First-principles data

formula, space group, case, functional, remark, result
3C-SiC, -, B interstitial (B_i), DFT-HSE06, -, "nearest-neighbour B–C distance, charge state +2 1.65 Å; nearest-neighbour B–C distance, charge state +1 1.69 Å"
C, Fd-3m, B interstitial (B_i), DFT-r2SCAN, the guest may have taken a host atom's site; this charge state isn't settled, "nearest-neighbour B–C distance, charge state 0 1.57 Å; nearest-neighbour B–C distance, charge state -1 1.57 Å; nearest-neighbour B–C distance, charge state -2 1.54 Å"
C1 N4 Si2, Aea2, "N-site B (B_N), 8b site, CN = 1 (C), d_avg = 1.21 Å", DFT-r2SCAN, -, "nearest-neighbour B–C distance, charge state +2 1.57 Å; displacement of B from the lattice site in charge state +2 1.26 Å; nearest-neighbour B–C distance, charge state +1 1.46 Å; displacement of B from the lattice site in charge state +1 0.98 Å; nearest-neighbour B–C distance, charge state 0 1.39 Å; displacement of B from the lattice site in charge state 0 0.10 Å"